Task: estimate the r2SCAN + SOC result for Ra3Ta2O8 (R-3m).
Answer: VB spin splitting 0.00 meV, linear-in-k valence-band spin-splitting parameter 0.00 eV Å, spin splitting of the conduction band 0.00 meV and CB spin-splitting coefficient α 0.00 eV Å

Task: estimate the r2SCAN + SOC result for KNaPb2As2 (P3m1).
Answer: VB spin splitting 140 meV, spin splitting of the conduction band 250 meV and CB spin-splitting coefficient α 2.1 eV Å

Q: What does r2SCAN + SOC give for Ca3BiP (Pnma)?
A: The VB spin splitting is 0.00 meV, the linear-in-k valence-band spin-splitting parameter is 0.00 eV Å, the spin splitting of the conduction band is 0.00 meV and the CB spin-splitting coefficient α is 0.00 eV Å.

Task: estimate the r2SCAN + SOC result for Ag6ZnF8 (R-3).
Answer: VB spin splitting 0.00 meV, linear-in-k valence-band spin-splitting parameter 0.00 eV Å, spin splitting of the conduction band 0.00 meV and CB spin-splitting coefficient α 0.00 eV Å

Q: What does r2SCAN + SOC give for C14H12BrF3O2 (P21)?
A: The VB spin splitting is 0.00 meV and the spin splitting of the conduction band is 0.00 meV.

Task: estimate the r2SCAN + SOC result for C12H6N4 (C2/c).
Answer: VB spin splitting 0.00 meV, linear-in-k valence-band spin-splitting parameter 0.00 eV Å, spin splitting of the conduction band 0.00 meV and CB spin-splitting coefficient α 0.00 eV Å

Task: estimate the r2SCAN + SOC result for C2H8AgAsF6N2 (Pnma).
Answer: VB spin splitting 0.00 meV, linear-in-k valence-band spin-splitting parameter 0.00 eV Å, spin splitting of the conduction band 0.00 meV and CB spin-splitting coefficient α 0.00 eV Å

Q: What does r2SCAN + SOC give for Na3Ac2BiS6 (C2/m)?
A: The VB spin splitting is 0.00 meV, the linear-in-k valence-band spin-splitting parameter is 0.00 eV Å, the spin splitting of the conduction band is 0.00 meV and the CB spin-splitting coefficient α is 0.00 eV Å.

Q: What does r2SCAN + SOC give for TiSnO3 (P21/m)?
A: The VB spin splitting is 0.00 meV, the linear-in-k valence-band spin-splitting parameter is 0.00 eV Å, the spin splitting of the conduction band is 0.00 meV and the CB spin-splitting coefficient α is 0.00 eV Å.

Q: What does r2SCAN + SOC give for C12H12N2O4S2 (C2/c)?
A: The VB spin splitting is 0.00 meV, the linear-in-k valence-band spin-splitting parameter is 0.00 eV Å, the spin splitting of the conduction band is 0.00 meV and the CB spin-splitting coefficient α is 0.00 eV Å.

Task: estimate the r2SCAN + SOC result for C12H11NO3 (Pc).
Answer: VB spin splitting 1 meV and spin splitting of the conduction band 0.00 meV

Task: estimate the r2SCAN + SOC result for RhICl2 (C2/m).
Answer: VB spin splitting 0.00 meV, linear-in-k valence-band spin-splitting parameter 0.00 eV Å, spin splitting of the conduction band 0.00 meV and CB spin-splitting coefficient α 0.00 eV Å